Computed values

1. AlFe₅Mn₂ (space group I4/mmm, No. 139), (100) surface, 5.8 Å thick film: HISS calculated band gap 0.0 eV
2. Hf₂S₄Se₂Zr, neutral Hf vacancy defect (site 2 of 2) in a sheet, 36-atom simulation cell: GGA-PBEsol work function 6.2 eV